First-principles data

compound, space group, system, method, remark, result
aqueous Si-N acid hydrolysis of Si(NH2)3-NHSiH3 (SiN cluster model) with H3O⁺, -, "explicit solvation by 3 further H2O, 1 mol dm⁻³ etchant, by an associative mechanism", DLPNO-CCSD(T)/CBS//B3LYP-D4 plus ωB97M-V/SMD solvation, this method missed its lab check, "ΔG(separated reactants → adduct IM3) at 25 °C -20.8 kJ/mol; ΔG(isolated reactants → TS4 with 3 H transfers) at 25 °C -5.0 kJ/mol; ΔG of adduct intermediate IM4 with respect to the separate reactants at 25 °C -95.8 kJ/mol; ΔG of the fifth intermediate (adduct) vs. separated reactants at 25 °C -44.7 kJ/mol; Gibbs energy of the sixth transition state relative to the separated reactants (H transfer, 25 °C) -42.2 kJ/mol; Gibbs energy at 25 °C of the sixth reaction intermediate (adduct) minus that of the separated reactants -62.0 kJ/mol"
"initially bare TiN(100), after adsorbing 8.4 F per nm²", -, 0.71 nm² cell, r²SCAN+rVV10, -, "mean net atomic charge (Bader) before modification, surface Ti that gains 1 added F neighbors 1.84 e; avg. Bader partial charge, surface Ti carrying 1 added F, after modification 2.10 e; avg. Ti-N back bond length, surface before modification, intact bonds, surface Ti with 1 added F 2.092 Å; average length of the unbroken Ti–N back bonds after surface modification, for surface Ti atoms with 1 added F attached 2.167 Å"
reaction 3 Ir(acac)(CO)2(g) + 10 SiH3Cl(g) → Ir3Si5(s) + 3 CH3C(O)CHCCH2(g) + 5 SiCl2(g) + 3/2 CO2(g) + 9/2 CO(g) + 15 H2(g) + 3/2 H2O(g), -, acac: acetylacetonate, ωB97M(2) with measured sublimation enthalpies and rev-vdW-DF2's formation energy of the solid, the same calculation in ωB97M-V missed its lab check, 298 K reaction enthalpy 9.92 eV
hydrogenated amorphous silicon carbonitride (SiCN:H) with 39% H (modelled as Si36N22C28H54), -, "one HCl molecule, at one cell's lowest site, centred 2.37 Å from the nearest atom of the undisturbed glass, closest contact H to N 2.00 Å, at rest", r²SCAN+rVV10, "the glass is a bond-switching model; for the intact gas, which may also react with the glass", net AIM charge on the molecule -0.04 e; length of the intramolecular bond (r_intra) 1.326 Å; maximum host-atom displacement 0.24 Å; glass-network distortion energy ΔE_dist 0.09 eV
(110) face of silicon in which every outermost atom carries one hydrogen atom, -, "reaction Si-H* + SiH3Cl → Si-SiH2Cl* + H2, 1.25 nm² surface unit cell", ωB97M-V//r²SCAN+rVV10, r2SCAN+rVV10 missed its lab check on barriers, energy barrier with respect to the adsorbed state 2.53 eV; transition-state energy referenced to the reactants at infinite separation 2.26 eV
interstitial Mo in amorphous TiO2, -, "charge state +3, E_F at midgap, averaged over the lowest-energy site of each cell", r2SCAN, not checked against measurements; a learned potential made the glass, heat of solution relative to bulk Mo -2.97 eV; solution energy relative to a free Mo atom -8.58 eV
clean (110) surface of tungsten, -, "reaction C4H10O3P* + H2O → BuPO3H2 + OH* at a full inhibitor layer of butylphosphonic acid (bound by BuPO3H2 → PC4H10O3* + ½ H2; 5.4 per nm²), supercell area 1.48 nm², p_gas = 10 Pa", transition-state theory on r²SCAN+rVV10, this method missed its lab check on layers' densities and losses, "E_a(from adsorbed state, 250 °C) in the Arrhenius rate law 1.09 eV; log10 of the attempt frequency for reaction from the adsorbed state in s⁻¹ at 250 °C 13.2; lg(k/s⁻¹) for the reaction starting from the adsorbed state, 250 °C 2.7; log10 of the reactive sticking coefficient at 250 °C -13.0"
3R-molybdenum disulphide, R3m, Y dopant on a Mo site, DD-RSH-CAM + a hydrogenic model with r²SCAN's band mass, the carriers may be the host's own; this method missed its lab check, acceptor ionization energy (0/1−) 0.08 eV; (0/1−) thermodynamic transition level below the conduction band edge 1.30 eV
clean (111) surface of copper, -, "inhibitor layer of hexafluoroacetylacetone (enol) (bound by Hhfac → C5HO2F6* + ½ H2), 1.48 nm² surface unit cell", r²SCAN+rVV10, this method missed its lab check on layers' densities and losses, stepwise reaction energy per added molecule for a coverage increase from 0 to 0.7 molecules/nm² -0.80 eV; stepwise reaction energy per added molecule for a coverage increase from 0.7 to 1.3 molecules/nm² -1.01 eV; stepwise reaction energy per added molecule for a coverage increase from 1.3 to 2 molecules/nm² -1.14 eV; stepwise reaction energy per added molecule for a coverage increase from 2 to 2.7 molecules/nm² -0.92 eV; stepwise reaction energy per added molecule for a coverage increase from 2.7 to 3.4 molecules/nm² 0.56 eV
Ce-alloyed polar Pca2₁ HfO2 with Ce on 12.5% of cation sites, -, "(001) thin film under +2% epitaxial strain, equal biaxial, one Hf28Ce4O64 SQS supercell, single-domain, Cartesian 1 along the longest lattice vector of the polar cell, 3 along +P with fluorite as the zero of polarization", r²SCAN+rVV10, not checked against measurements, piezoelectric modulus e33 -2.29 C/m²; piezoelectric modulus e31 -2.95 C/m²; piezoelectric modulus e32 -1.80 C/m²; piezoelectric modulus e15 -0.52 C/m²; piezoelectric modulus e24 0.43 C/m²
clean InP(110), -, "reaction GaCH3(g) → GaCH3* (adsorption of a growth species), 1.47 nm² cell", HSE06-D3(BJ)//r²SCAN+rVV10, not checked against measurements, E_ads (negative for exothermic adsorption) -1.90 eV
SiCl3 on Si-terminated HfSi(210) (b < c < a setting), -, -, r²SCAN+rVV10//rev-vdW-DF2, the same calculation in rev-vdW-DF2 missed its lab check, "formation energy E_f with respect to gaseous HCl, SiH4 and H2 -4.30 eV"